DFT results

| Crystal | Method | Remark | Result |
|---|---|---|---|
| a single Cu adatom on bare anatase TiO2(101) | DFT-PBEsol | the same calculation in r2SCAN+rVV10 missed its lab check on barriers | hopping diffusion barrier in the easiest direction 1.118 eV |
| O adatom on Au(111) | RPBE | the same calculation in r2SCAN+rVV10 missed its lab check on barriers | hopping diffusion barrier in the easiest direction 0.435 eV |
| S adatom on Ta(110) | RPBE | the same calculation in r2SCAN+rVV10 missed its lab check on barriers | hopping diffusion barrier in the easiest direction 0.630 eV |
| C adatom on Nb(100) | r2SCAN+rVV10 | this method missed its lab check on barriers | hopping diffusion barrier in the easiest direction 1.896 eV |
| isolated O atom on the clean (101̄0) surface of wurtzite-phase ZnO | DFT-PBEsol | the same calculation in r2SCAN+rVV10 missed its lab check on barriers; the search for paths was incomplete; a saddle lies slightly off the traced path; assumes that the spin changes freely along the path | hopping diffusion barrier in the easiest direction 0.845 eV; hopping diffusion barrier in the second easiest direction 0.845 eV |
| Hf adatom on Pt(100) | DFT-PBEsol | the same calculation in r2SCAN+rVV10 missed its lab check on barriers | hopping diffusion barrier in the easiest direction 1.612 eV; barrier for exchange with a surface atom 0.698 eV |
| Os adatom on Ag(111) | r2SCAN+rVV10 | this method missed its lab check on barriers | hopping diffusion barrier in the easiest direction 0.055 eV |
| one In adatom on H/Si(100)-(2×1) with H–Si–Si–H dimers | DFT-PBEsol | the same calculation in r2SCAN+rVV10 missed its lab check on barriers | hopping diffusion barrier in the easiest direction 0.262 eV; hopping diffusion barrier in the second easiest direction 0.462 eV |
| single Mn adatom on a MoSe₂ monolayer | r2SCAN+rVV10 | this method missed its lab check on barriers | hopping diffusion barrier in the easiest direction 0.216 eV |
| isolated Co adatom on Cu(100) whose top layer contains Ge at a fraction of 1/4 | DFT-PBEsol | not checked against measurements; the adatom is metastable, as it's lower once it enters or rearranges the surface; the added element's arrangement is assumed | hopping diffusion barrier in the easiest direction 0.946 eV; barrier for exchange with a surface atom 0.206 eV |
| isolated Ag adatom on the bare NiAl(110) surface | r2SCAN+rVV10 | this method missed its lab check on barriers | hopping diffusion barrier in the easiest direction 0.320 eV; hopping diffusion barrier in the second easiest direction 0.326 eV |
| single antimony atom supported on bare α-Al₂O₃(0001) | rev-vdW-DF2 | the same calculation in r2SCAN+rVV10 missed its lab check on barriers | hopping diffusion barrier in the easiest direction 0.499 eV |
| adsorbed Fe monomer on ML 1T-SnS₂ | DFT-PBEsol | the same calculation in r2SCAN+rVV10 missed its lab check on barriers | hopping diffusion barrier in the easiest direction 1.043 eV |
| single Ag adatom on Rh(111) with both in-plane lattice constants reduced by 1.5% | DFT-PBEsol | not checked against measurements | hopping diffusion barrier in the easiest direction 0.085 eV |
| F adatom on Hf(0001) | r2SCAN+rVV10 | this method missed its lab check on barriers; the program warned about an electronic state; the slab's magnetism may be an artefact | hopping diffusion barrier in the easiest direction 0.479 eV |
| Zn adatom on Zr(0001) | r2SCAN+rVV10 | this method missed its lab check on barriers; the slab's magnetism may be an artefact | hopping diffusion barrier in the easiest direction 0.197 eV |